Compound, Space group, Theory, Result
SrPdAl₉, P6₃/mmc, DFT-r2SCAN, interband imaginary permittivity ε″ at 0.5 eV 63; interband imaginary permittivity ε″ at 0.75 eV 74; interband imaginary permittivity ε″ at 1 eV 62; interband imaginary permittivity ε″ at 1.25 eV 56; interband imaginary permittivity ε″ at 1.5 eV 43; interband imaginary permittivity ε″ at 2 eV 33
BaIn6Sn, P4/mmm, DFT-r2SCAN, interband imaginary permittivity ε″ at 0.5 eV 67; interband imaginary permittivity ε″ at 0.75 eV 32; interband imaginary permittivity ε″ at 1 eV 29; interband imaginary permittivity ε″ at 1.25 eV 24; interband imaginary permittivity ε″ at 1.5 eV 28; interband imaginary permittivity ε″ at 2 eV 28
Cu2HgGeTeSe3, Cm, r2SCAN+rVV10, interband imaginary permittivity ε″ at 3 eV 7.0; interband imaginary permittivity ε″ at 5 eV 8.5
CaZrP₂, R3̄m, DFT-r2SCAN, interband imaginary permittivity ε″ at 3 eV 5.7; interband imaginary permittivity ε″ at 5 eV 9.7